Calculated properties

| Crystal | Symmetry | System | Method | Result |
|---|---|---|---|---|
| KNa2AuSe2 | Pnnm | - | r2SCAN | Hill shear modulus 10.54 GPa; E_Hill 27.24 GPa; isotropic Poisson ratio (VRH) 0.292; longitudinal acoustic velocity (polycrystalline average) 2.815 km/s; S-wave velocity of the polycrystalline material 1.524 km/s |
| LaAlH6 | Fm-3m | - | HSE06 | density 2.239 g/cc; average distance from each atom to its closest neighbor 1.791 Å; a-axis length 7.989 Å; average distance from the H site to its first coordination shell 1.722 Å |
| cubic Ce3SnO8 | Pm-3m | - | r2SCAN | enthalpy of formation -3.1 eV per atom |
| tetragonal ordered LiIn0.5Ga0.5Te2 | I-4 | - | PET-OMat-S (machine-learned potential) | enthalpy of formation -0.6 eV per atom |
| WNbC2 | Amm2 | - | r2SCAN | room-temperature resistivity 38 μΩ cm |
| La2Rh3Ge | R-3m | -3% biaxial strain in the (0001) plane | HSEsol | N(E) within ~0.2 eV of EF 0.419 states/eV per atom; energy difference ΔE with respect to the unstrained lattice 22.91 meV atom⁻¹; average of the two in-plane principal stresses (tension taken as positive) -7.174 GPa |
| trigonal HfMoS2Te2 | P3m1 | - | r2SCAN+rVV10 | softest optical mode frequency at q = 0 (negative if unstable) 21.37 cm⁻¹ |
| Sc3Ti3Ru2Al4 | I4/mmm | - | r2SCAN+D3(BJ)-ATM | enthalpy of formation -0.5 eV per atom |
| monoclinic vanadium diphosphide (VP2) | C2/m | +1.6% strain applied along the [001] axis | BEEF-vdW | calculated band-gap energy 0.0 eV |
| rhombohedral SnHfO3 | R3m | - | PBEsol | volume per atom 14 Å³/atom |
| monoclinic RbCdClBr2 | P2_1/m | under biaxial strain of -0.75% in the (001) plane | PBEsol | calculated band-gap energy 3.0 eV |
| Mg3PBrI2 | Pm | - | PBEsol | ε(0) 7 |